DFT results

Calculations on B(C) (next to 2 Mo and 4 W) in ordered W0.5Mo0.5C (space group Pmm2) (substitution level 1/16) with GGA-PBEsol yield an energy of substitution of 0.73 eV. With LDA, we obtain for I(Te) in Cd3SSeTe (space group P3m1) (substitution level 1/4) (remark: doubtful: it includes the strain energy of another functional's geometry) an energy of substitution of 0.00 eV.